First-principles data

[GGA-PBEsol] CuV2O6 in Amm2: V/N = 14 A^3/atom
[LDA+U] Na4AlGa3O8 in P1: calculated Eg (direct) = 3.235 eV
[r²SCAN] FeNi9Zn2 in P4/mmm: V/N = 11 A^3/atom
[GGA-PBEsol] Fe13Ge3 in Pm-3m, +0.75% biaxial strain in the (001) plane: net magnetic moment μ = 1.6 Bohr magnetons per atom